Calculated properties

CH$_{2}$CHCH on Al/Rh-terminated RhAl(110) with 4.0 preadsorbed Al(CH$_{3}$) per nm², A = 1.01 nm²; r²SCAN+rVV10//rev-vdW-DF2 (remark: the same calculation in rev-vdW-DF2 missed its lab check on clean surfaces); ΔE$_{f}$ [CH$_{4}$(g)/H$_{2}$(g) reference]: 3.64 eV; change in adsorption energy relative to the clean surface (positive = weaker binding): 0.19 eV
ScAl7N8 in Cm, interstitial Mn, an ordered alloy, with the pure elements as reservoirs; rev-vdW-DF2 with HSE06 band edges (remark: a lower state may be missing; not checked against measurements); formation energy (E$_{F}$ = E$_{g}$/2): 4.49 eV; preferred defect charge q with the electron chemical potential at mid-gap: 2 e
NH$_{2}$O⁻-induced splitting of GeH$_{2}$(OH)-SiH$_{3}$ (SiGe model cluster) at its Ge–Si bond under aqueous conditions, microsolvated by 3 extra waters, 1 mol/L etchant, associative route; ωB97M-V/SMD//B3LYP-D4 (remark: this method missed its lab check; the change with temperature is unreliable; ωB97M-V's barriers for Ge and SiGe are far above those from measured etch rates); Gibbs free energy of activation ΔG‡ at 80 °C for the greatest climb from the reactants or any previously reached minimum: 90.6 kJ mol⁻¹; log10 of the Eyring rate constant per bond (s⁻¹) at 80 °C and 1 M etchant: -0.5
Ti$_{2}$AlC in P6$_{3}$/mmc, No. 194, Be diffusing interstitially; RPBE on r²SCAN geometries (remark: not checked against measurements); activation energy for migration within the (001) plane: 0.74 eV; upper-bound activation energy for migration in three dimensions: 3.88 eV; solution energy at the highest saddle point, relative to bulk Be: 1.12 eV
iridium(IV) oxide in P4$_{2}$/mnm, No. 136, vacancy-mediated Rh diffusion, replacing iridium, with an iridium-site vacancy as its partner; r2SCAN meta-GGA (remark: not checked against measurements; activation energies built on it missed their lab check); energy barrier for migration parallel to [1-10]: 4.59 eV; upper bound on the migration barrier within the (001) plane: 4.87 eV; upper-bound activation energy for migration in three dimensions: 5.00 eV; peak energy of the highest impurity–vacancy exchange step, measured from the most strongly bound impurity–vacancy pair: 4.31 eV
In-Ga-Zn oxide (amorphous, 3:1:1 metal atomic ratio), O atom (neighbours Ga at 1.83 Å (which has 4 O), Zn at 1.96 Å (3 O), In at 2.09 Å (5 O); 2.73 Å from the defect) at interstitial H (charge -1; as H on metal; nearest metals Zn at 1.6 Å, In at 1.9 Å, In at 3.0 Å, In at 3.4 Å and In at 3.5 Å); LAK ΔSCF on r²SCAN geometries (remark: not checked against measurements; a learned potential made the glass; usually not the lowest form at this charge; without the cell's charged background, about 0.2 eV higher per unit of positive charge); O 1s core-level binding energy shift relative to the O average in the defect-free film: -0.31 eV
clean GaN(10-10) surface, ordered monolayer of the thiol C10H5F17S (R-SH → RS* + H*, R = 1H,1H,2H,2H-perfluorodecyl, H* on a surface anion), 2.03 molecules per square nanometre, with 1 in the computational cell; r²SCAN+rVV10 on rev-vdW-DF2 geometries (remark: this kind of calculation missed its lab check; such changes were mostly too negative); change in work function after coating, taken as the vacuum-level step with band bending neglected: 0.21 eV
cubic boron nitride, C at the B position next to Mg at the B position, charge 0, atom: N with 1 C at 1.43 Å, 2 B at 1.55 Å and 1 Mg at 1.84 Å, 1.4 Å from the defect; HSE06 ΔSCF on r²SCAN geometries (remark: such values missed their lab check); binding-energy shift of the N 1s photoemission peak from its position in the defect-free material: -0.09 eV
m-zirconium(IV) oxide, Fe at the Zr position, spin magnetic moments of 6 and 5 μB in charge states +2 and +1, respectively; HISS (remark: such values missed their lab check); E$_{em}$ for electron capture at q = +2 (vertical, if radiative): 3.87 eV
amorphous oxide of Ga and Zn in the atomic ratio 1:5, O atom (neighbours Ga at 1.85 Å (which has 4 O), Ga at 1.89 Å (4 O), Zn at 2.13 Å (2 O), Zn at 2.20 Å (5 O); 3.36 Å from the defect) at an O vacancy holding one H (charge -1; as H on metal; the missing O was bonded to 1 Ga and 3 Zn; nearest metals Zn at 1.6 Å, Zn at 2.2 Å, Zn at 2.2 Å, Ga at 2.3 Å and Zn at 3.3 Å); HSE06 ΔSCF on r²SCAN geometries (remark: not checked against measurements; a learned potential made the glass; it may ionize in a larger cell; metals trap two of the electrons, and in HSE06 such forms are almost never as stable as charge +1; without the cell's charged background, about 0.2 eV higher per unit of positive charge); O 1s core-level binding energy shift relative to the O average in the defect-free film: -0.06 eV
amorphous HfO$_{2}$ on an amorphous InGaZn$_{4}$O$_{7}$ substrate, O vacancy with 2 N in place of 2 O beside it (charge +6; 1.3 Å into the amorphous InGaZn4O7 from the interface; nearest its centre are N at 1.5 Å, N at 1.9 Å and O at 1.9 Å) in a stack; PBEsol on HSE06 geometries (remark: atoms' shifts narrowly missed their lab check; one small model of the interface; includes a wider rearrangement of the stack; an unsure alignment; atoms move off their sites; the defect has rebonded away from its first site); initial-state contribution to the defect-induced O 1s binding-energy shift of an atom 4.7 Å from the defect's center: 0.26 eV
gaseous TaO(OH)3, name: trihydroxooxotantalum; binary-encounter-Bethe (BEB) theory on G0W0 levels//ωB97X-D3(BJ) (remark: not checked against measurements); total electron-impact ionization cross section Q$_{ion}$(100 eV): 12.0 Å²; total electron-impact ionization cross section Q$_{ion}$(200 eV): 10.2 Å²; total electron-impact ionization cross section Q$_{ion}$(500 eV): 6.37 Å²; total electron-impact ionization cross section Q$_{ion}$(1000 eV): 3.95 Å²
TiO$_{2}$ (rutile phase, 16-f.u. supercell, 1 Ti replaced with C), stress-free, space group Cm, the ideal rutile cell's axes a ≤ b; r²SCAN+rVV10 (remark: not checked against measurements; undoped rutile TiO2 comes out much too soft; includes local shifts around the defects); mean Ti polar displacement along the a axis: 0.005 Å; polar displacement parallel to b averaged over titanium sites: 0.042 Å; mean polar displacement Δ_Ti along c: 0.000 Å
amorphous In-Ga-Zn oxide (In:Ga:Zn = 5:1:3), O atom (bonded to 4 In; 2.56 Å from the defect) at an O vacancy holding one H (charge -1; as H on metal; the missing O was bonded to 3 In and 1 Zn; nearest metals In at 1.6 Å, In at 2.0 Å, Zn at 2.1 Å, In at 2.7 Å and In at 3.4 Å); LAK on r²SCAN geometries (remark: such values missed their lab check; a learned potential made the glass; it may ionize in a larger cell; metals trap two of the electrons, and in HSE06 such forms are almost never as stable as charge +1); C_Q(¹⁷O): -0.62 MHz
amorphous oxide of Ga and Zn in the atomic ratio 2:1, Ga atom (neighbours O at 1.84, 1.84 and 1.93 Å; H at 1.55 Å; nearest metal Ga at 2.70 Å; 1.55 Å from the defect) at an O vacancy with one H 3.4 Å away (charge +1; as H on metal; the missing O was bonded to 2 Ga and 1 Zn; the metals nearest to the vacant site are Ga at 1.7 Å, Ga at 2.0 Å, Zn at 2.1 Å, Ga at 3.3 Å and Zn at 3.4 Å); LAK ΔSCF on r²SCAN geometries (remark: not checked against measurements; a learned potential made the glass; without the cell's charged background, about 0.2 eV higher per unit of positive charge); Ga 2p core-level binding energy shift relative to the Ga average in the defect-free film: -0.36 eV
ordered In$_{0.5}$Al$_{0.5}$P in P-4m2, No. 115, Pb at the In position; HSE06 hybrid DFT (remark: spin-orbit coupling matters here, and is left out; this method missed its lab check); (1+/0) donor level above the valence band: 1.51 eV; (1+/0) donor level below the conduction band: 0.76 eV; (0/1−) acceptor level above the valence band: 1.85 eV; (0/1−) acceptor level below the conduction band: 0.42 eV